With SevenNet-0 (machine-learned potential), we obtain for GaAlBP3 (#8) a lowest optical phonon at the zone centre (negative if imaginary) of 110.4 cm⁻¹.

With MACE-MPA-0 (machine-learned potential), we obtain for CuZn4O5 (#71) a lowest optical phonon at the zone centre (negative if imaginary) of -139.4 cm⁻¹.